- triclinic Ge2SbS3 [No. 2]: r2SCAN+rVV10 lattice constant a 3.559 Å, lattice constant b 7.518 Å, lattice constant c 10.54 Å